Calculated properties

ωB97M-V/SMD//B3LYP-D4 with 12 explicit outer waters plus a DLPNO-CCSD(T) correction found without them run on the aqueous equilibrium [AsO2(OH)2]⁻ + H2O2 ⇌ [AsO2(HO2)(OH)]⁻ + H2O, ligand, in any protonation state: peroxide (remark: not checked against measurements, and ωB97M-V/SMD's mean absolute error on binding constants is 1.8 log units) finished: log10 of the equilibrium constant at 25 °C = -2.5
ωB97M-V/C-PCM//B3LYP-D4 with no outer waters run on aqueous equilibrium [B(OH)4]⁻ + C2H2O4 ⇌ [B(C2O4)(OH)2]⁻ + 2 H2O, ligand, in any protonation state: oxalate (remark: not checked against measurements, and ωB97M-V/SMD's mean absolute error on binding constants is 8.1 log units) finished: log10 of the equilibrium constant at 25 °C = 18.3
ωB97M-V/SMD//B3LYP-D4 with 12 explicit outer waters plus a DLPNO-CCSD(T) correction found without them run on the aqueous equilibrium [Sb(OH)3] + H4SiO4 ⇌ [Sb(H3SiO4)(OH)2(H2O)], ligand, in any protonation state: silicate (remark: not checked against measurements, and ωB97M-V/SMD's mean absolute error on binding constants is 1.8 log units) finished: log10 of the equilibrium constant at 25 °C = -1.5
ωB97M-V/SMD//B3LYP-D4 with 12 explicit outer waters run on [MoO₃F(OH)(H₂O)]2- + HF = [MoO₃F₂(H₂O)]2- + H₂O (aqueous) (remark: not checked against measurements, and ωB97M-V/SMD's mean absolute error on binding constants is 1.8 log units) finished: log10 of the equilibrium constant at 25 °C = 7.5, standard Gibbs energy of reaction at 25 °C = -42.6 kJ/mol
PBE0-D3(BJ)/SMD//B3LYP-D4 with 12 explicit outer waters run on [WO₄]²⁻(aq) + C₄H₆O₆(aq) ⇌ [WO₂(C₄H₃O₆)(OH)(H₂O)]²⁻(aq), ligand, in any protonation state: L-tartrate (remark: not checked against measurements, and ωB97M-V/SMD's mean absolute error on binding constants is 1.8 log units) finished: log10 of the equilibrium constant at 25 °C = 6.2
ωB97M-V/SMD//B3LYP-D4 with 12 explicit outer waters plus a DLPNO-CCSD(T) correction found without them run on aqueous ligand substitution [TaO(OH)₃(H₂O)₂] + C₂H₄O₂ → [Ta(C₂H₃O₂)(OH)₄(H₂O)] + H₂O, ligand, in any protonation state: acetate (remark: not checked against measurements, and ωB97M-V/SMD's mean absolute error on binding constants is 1.8 log units) finished: log10 of the equilibrium constant at 25 °C = -2.8
LC-ωPBE-D3(BJ)/SMD//B3LYP-D4 with no outer waters run on [Hf(OH)₆]2- + H₃PO₄ = [Hf(HPO₄)(OH)₄(H₂O)]2- + H₂O (aqueous), ligand, in any protonation state: phosphate (remark: not checked against measurements, and ωB97M-V/SMD's mean absolute error on binding constants is 8.1 log units) finished: log10 of the equilibrium constant at 25 °C = 22.8
ωB97M-V/SMD//B3LYP-D4 with 12 explicit outer waters run on reaction [TeO(OH)₅]⁻ + H₂O₂ ⇌ [TeO(HO₂)(OH)₄]⁻ + H₂O in aqueous solution, ligand, in any protonation state: peroxide (remark: not checked against measurements, and ωB97M-V/SMD's mean absolute error on binding constants is 1.8 log units) finished: log10 of the equilibrium constant at 25 °C = -1.5, standard Gibbs energy of reaction at 25 °C = 8.3 kJ/mol
r²SCAN-D4/SMD//B3LYP-D4 with 12 explicit outer waters run on [Hf(SO₄)(OH)₂(H₂O)₃](aq) + HSO₄⁻(aq) + H⁺(aq) ⇌ [Hf(SO₄)₂(H₂O)₄](aq) + H₂O, ligand, in any protonation state: sulfate (remark: not checked against measurements, and ωB97M-V/SMD's mean absolute error on binding constants is 1.8 log units) finished: log10 of the equilibrium constant at 25 °C = 9.2
ωB97M-V/SMD//B3LYP-D4 with 12 explicit outer waters run on reaction of [PtCl₃(OH)₃]²⁻ with Cl⁻ and H⁺ in water to give [PtCl₄(OH)₂]²⁻ and H₂O (remark: not checked against measurements, and ωB97M-V/SMD's mean absolute error on binding constants is 1.8 log units) finished: log10 of the equilibrium constant at 25 °C = 6.2, standard Gibbs energy of reaction at 25 °C = -35.6 kJ/mol
PBE0-D3(BJ)/SMD//B3LYP-D4 with 12 explicit outer waters run on the aqueous equilibrium [Sb(OH)4]⁻ + H3PO4 ⇌ [Sb(HPO4)(OH)2(H2O)]⁻ + H2O, ligand, in any protonation state: phosphate (remark: not checked against measurements, and ωB97M-V/SMD's mean absolute error on binding constants is 1.8 log units) finished: log10 of the equilibrium constant at 25 °C = 9.1
DLPNO-CCSD(T)/CBS//B3LYP-D4 plus ωB97M-V/SMD solvation with no outer waters run on aqueous ligand substitution [Si(OH)₄] + C₆H₆O₂ → [Si(C₆H₅O₂)(OH)₃] + H₂O, ligand, in any protonation state: catecholate (remark: not checked against measurements, and ωB97M-V/SMD's mean absolute error on binding constants is 8.1 log units) finished: log10 of the equilibrium constant at 25 °C = -3.0
ωB97M-V/SMD//B3LYP-D4 with 12 explicit outer waters plus a DLPNO-CCSD(T) correction found without them run on reaction [SiO(OH)₃]⁻ + C₆H₆O₂ ⇌ [Si(C₆H₄O₂)(OH)₃]⁻ + H₂O in aqueous solution, ligand, in any protonation state: catecholate (remark: not checked against measurements, and ωB97M-V/SMD's mean absolute error on binding constants is 1.8 log units) finished: log10 of the equilibrium constant at 25 °C = 1.4
LC-ωPBE-D3(BJ)/SMD//B3LYP-D4 with no outer waters run on [SnF₂(OH)₄]2- + HF = [SnF₃(OH)₃]2- + H₂O (aqueous) (remark: not checked against measurements, and ωB97M-V/SMD's mean absolute error on binding constants is 8.1 log units) finished: log10 of the equilibrium constant at 25 °C = 10.6
PBE0-D3(BJ)/SMD//B3LYP-D4 with no outer waters run on aqueous-phase complexation reaction Hf(OH)₄(H₂O)₂ + C₃H₇NO₂ ⇌ Hf(C₃H₆NO₂)(OH)₃(H₂O) + 2 H₂O, ligand, in any protonation state: L-alaninate (remark: not checked against measurements, and ωB97M-V/SMD's mean absolute error on binding constants is 8.1 log units) finished: log10 of the equilibrium constant at 25 °C = 7.2
DLPNO-CCSD(T)/CBS//B3LYP-D4 plus ωB97M-V/SMD solvation with no outer waters and a literature proton hydration energy run on aqueous equilibrium [Zr(OH)2(H2O)6]²⁺ + NO3⁻ + H⁺ ⇌ [Zr(NO3)(OH)(H2O)5]²⁺ + 2 H2O, ligand, in any protonation state: nitrate (remark: not checked against measurements, and ωB97M-V/SMD's mean absolute error on binding constants is 8.1 log units) finished: log10 of the equilibrium constant at 25 °C = 5.5
ωB97M-V/SMD//B3LYP-D4 with 12 explicit outer waters run on [Sn(OH)₆]2- + HF = [SnF(OH)₅]2- + H₂O (aqueous) (remark: not checked against measurements, and ωB97M-V/SMD's mean absolute error on binding constants is 1.8 log units) finished: log10 of the equilibrium constant at 25 °C = 7.2, standard Gibbs energy of reaction at 25 °C = -41.3 kJ/mol
LC-ωPBE-D3(BJ)/SMD//B3LYP-D4 with no outer waters run on the aqueous equilibrium [Hf(OH)6]²⁻ + C3H4O4 ⇌ [Hf(C3H2O4)(OH)4]²⁻ + 2 H2O, ligand, in any protonation state: malonate (remark: not checked against measurements, and ωB97M-V/SMD's mean absolute error on binding constants is 8.1 log units) finished: log10 of the equilibrium constant at 25 °C = 22.0
ωB97M-V/SMD//B3LYP-D4 with 12 explicit outer waters run on aqueous ligand substitution [Zr(OH)₄(H₂O)₂] + C₂H₈O₇P₂ → [Zr(C₂H₅O₇P₂)(OH)(H₂O)₄] + H₂O, ligand, in any protonation state: 1-hydroxyethane-1,1-diphosphonate (remark: not checked against measurements, and ωB97M-V/SMD's mean absolute error on binding constants is 1.8 log units) finished: log10 of the equilibrium constant at 25 °C = 17.2, standard Gibbs energy of reaction at 25 °C = -98.2 kJ/mol
PBE0-D3(BJ)/SMD//B3LYP-D4 with 12 explicit outer waters run on [Sb(OH)₃](aq) + C₃H₄O₄ ⇌ [Sb(C₃H₂O₄)(OH)(H₂O)₂](aq), ligand, in any protonation state: malonate (remark: not checked against measurements, and ωB97M-V/SMD's mean absolute error on binding constants is 1.8 log units) finished: log10 of the equilibrium constant at 25 °C = 1.5
r²SCAN-D4/SMD//B3LYP-D4 with 12 explicit outer waters run on the aqueous equilibrium [SiO2(C2H3O2)(OH)]²⁻ + C2H4O2 + H2O ⇌ [Si(C2H3O2)2(OH)4]²⁻, ligand, in any protonation state: acetate (remark: not checked against measurements, and ωB97M-V/SMD's mean absolute error on binding constants is 1.8 log units) finished: log10 of the equilibrium constant at 25 °C = -4.3
r²SCAN-D4/SMD//B3LYP-D4 with 12 explicit outer waters run on aqueous-phase complexation reaction Zr(C₂H₃O₂)(OH)₃(H₂O)₂ + C₂H₄O₂ ⇌ Zr(C₂H₃O₂)₂(OH)₂(H₂O) + 2 H₂O, ligand, in any protonation state: acetate (remark: not checked against measurements, and ωB97M-V/SMD's mean absolute error on binding constants is 1.8 log units) finished: log10 of the equilibrium constant at 25 °C = 1.9
ωB97M-V/C-PCM//B3LYP-D4 with no outer waters run on reaction [Sb(OH)₆]⁻ + H₂O₂ ⇌ [Sb(HO₂)(OH)₅]⁻ + H₂O in aqueous solution, ligand, in any protonation state: peroxide (remark: not checked against measurements, and ωB97M-V/SMD's mean absolute error on binding constants is 8.1 log units) finished: log10 of the equilibrium constant at 25 °C = 0.3
r²SCAN-D4/SMD//B3LYP-D4 with no outer waters run on the aqueous equilibrium [VO2(H2O)4]⁺ + C6H8O7 ⇌ [VO(C6H7O7)(OH)(H2O)]⁺ + 3 H2O, ligand, in any protonation state: citrate (remark: not checked against measurements, and ωB97M-V/SMD's mean absolute error on binding constants is 8.1 log units) finished: log10 of the equilibrium constant at 25 °C = 5.5
r²SCAN-D4/SMD//B3LYP-D4 with no outer waters run on the aqueous equilibrium [TaO(OH)3(H2O)2] + C3H7NO3 ⇌ [Ta(C3H6NO3)(OH)4] + 2 H2O, ligand, in any protonation state: L-serinate (remark: not checked against measurements, and ωB97M-V/SMD's mean absolute error on binding constants is 8.1 log units) finished: log10 of the equilibrium constant at 25 °C = 7.7
PBE0-D3(BJ)/SMD//B3LYP-D4 with 12 explicit outer waters run on aqueous ligand substitution [B(OH)₃] + C₆H₈O₇ → [B(C₆H₆O₇)(OH)(H₂O)] + H₂O, ligand, in any protonation state: citrate (remark: not checked against measurements, and ωB97M-V/SMD's mean absolute error on binding constants is 1.8 log units) finished: log10 of the equilibrium constant at 25 °C = 2.3
r²SCAN-D4/SMD//B3LYP-D4 with 12 explicit outer waters run on aqueous-phase complexation reaction Ti(OH)₄(H₂O)₂ + C₇H₅NO₄ ⇌ TiO(C₇H₃NO₄)(H₂O)₃ + 2 H₂O, ligand, in any protonation state: dipicolinate (remark: not checked against measurements, and ωB97M-V/SMD's mean absolute error on binding constants is 1.8 log units) finished: log10 of the equilibrium constant at 25 °C = 15.4
ωB97M-V/SMD//B3LYP-D4 with 12 explicit outer waters run on reaction [TeO(HO₂)₂(OH)₃]⁻ + H₂O₂ ⇌ [TeO(HO₂)₃(OH)₂]⁻ + H₂O in aqueous solution, ligand, in any protonation state: peroxide (remark: not checked against measurements, and ωB97M-V/SMD's mean absolute error on binding constants is 1.8 log units) finished: log10 of the equilibrium constant at 25 °C = -4.6, standard Gibbs energy of reaction at 25 °C = 26.4 kJ/mol
ωB97M-V/C-PCM//B3LYP-D4 with no outer waters run on the aqueous equilibrium [SiF(OH)3] + HF ⇌ [SiF2(OH)2] + H2O (remark: not checked against measurements, and ωB97M-V/SMD's mean absolute error on binding constants is 8.1 log units) finished: log10 of the equilibrium constant at 25 °C = 4.2
ωB97M-V/SMD//B3LYP-D4 with 12 explicit outer waters run on the aqueous equilibrium [NbO(OH)4(H2O)]⁻ + H4SiO4 ⇌ [NbO(H3SiO4)(OH)3(H2O)]⁻ + H2O, ligand, in any protonation state: silicate (remark: not checked against measurements, and ωB97M-V/SMD's mean absolute error on binding constants is 1.8 log units) finished: log10 of the equilibrium constant at 25 °C = 1.8, standard Gibbs energy of reaction at 25 °C = -10.0 kJ/mol
PBE0-D3(BJ)/SMD//B3LYP-D4 with no outer waters run on aqueous ligand substitution [ZrF₃(OH)(H₂O)₄] + HF → [ZrF₄(H₂O)₄] + H₂O (remark: not checked against measurements, and ωB97M-V/SMD's mean absolute error on binding constants is 8.1 log units) finished: log10 of the equilibrium constant at 25 °C = 10.2
r²SCAN-D4/SMD//B3LYP-D4 with no outer waters run on ligand substitution [Zr(OH)₂(H₂O)₆]²⁺ + C₆H₈O₇ ⇄ [Zr(C₆H₆O₇)(H₂O)₅]²⁺ + 3 H₂O in aqueous medium, ligand, in any protonation state: citrate (remark: not checked against measurements, and ωB97M-V/SMD's mean absolute error on binding constants is 8.1 log units) finished: log10 of the equilibrium constant at 25 °C = 10.6